* Rb3CuF7 (P4/mbm, #127): r²SCAN worst-axis ρ0λ 526 ×10⁻¹⁶ Ω m²